Computed values

r²SCAN+rVV10 predicts that free-standing monolayer 1H-MoS2 with one Re_Mo substitutional defect and one adsorbed Nb atom (at the site with the largest binding energy) (remark: a lower state that displaces an atom of the sheet isn't counted) has a Hirshfeld magnetic moment of Nb of 0.00 μ_B and a M_tot of 0.0 μ_B.